At the GGA-PBEsol level, CaMg2Sb2 (P-3m1) (at 2 GPa) shows an a-axis lattice constant of 4.586 angstrom, a unit-cell edge length c of 7.327 angstrom, a ρ_calc of 4.135 g/cc, a mean NN distance of 2.884 angstrom, a shortest Mg–X distance (X in the first shell) of 2.811 angstrom and a maximum distance from Mg to its first-shell neighbors of 2.880 angstrom. Experiment gives CaMg2Sb2 (Al2CaSi2 type, P-3m1) at ambient pressure a = 4.66, c = 7.58 Å (X-ray diffraction) and a density of 3.95 g/cm³ (direct density measurement).
According to DFT-LDA, hexagonal Ag1 Al1 Mg2 (P63/mmc, #194) (remark: doubtful: it includes the strain energy of another functional's geometry) has a formation energy from the elements of -0.1 eV per atom.
According to r²SCAN, monoclinic Ca1 Ge2 O7 Zr1 (C2, #5) has an average bond length from Ge to its 4 closest atoms of 1.751 angstrom.
According to HSE, trigonal Ta5 W1 (P-3m1, #164) (under 16 GPa) has a theoretical E_gap of 0.0 eV.